Simulation summary

Calculations on an N-vacancy–2H complex near the interface of a Si3N4 overlayer on Si(001) (within non-crystalline Si3N4, 0.3 Å from interface no. 1) with HSE06 (remark: one site in one model; the defect moves or rebonds away from this site; not checked against measurements) yield a binding energy (positive if bound) relative to 2 separate atoms of interstitial H 4.3 Å into the amorphous Si3N4 (Fermi level at mid-gap of Si) of 3.02 eV and a binding energy (positive if bound) relative to 2 separate atoms of interstitial H 4.3 Å into the amorphous Si3N4 (Fermi level at the CBM of Si) of 3.19 eV.